1. ordered Ga$_{0.5}$Al$_{0.5}$P (#160), (0001) biaxial strain, ε = +2.4%: PBEsol (remark: doubtful) total (electronic + ionic) dielectric constant 12.1
2. hexagonal GeSb$_4$Te$_7$ (#164): rVV10 lattice parameter a 4.378 angstrom, lattice parameter c 23.94 angstrom, density 6.071 g/cm^3, average nearest-neighbor distance 3.073 angstrom, minimum first-shell distance around Ge 3.056 angstrom, distance from Ge to its farthest first-shell neighbor 3.056 angstrom; vs measured: a = 4.21, c = 23.65 Å (hexagonal), density 6.503 g/cm³ (trigonal, calculated from lattice parameters)
3. Sc$_2$BiAlO$_6$ (#146): SevenNet-0 (machine-learned potential) lowest zone-center optical phonon frequency (negative if imaginary) 106.6 1/cm
4. ordered Cd$_{0.5}$Zn$_{0.5}$Te (#156): BLYP calculated minimum direct energy gap 0.331 eV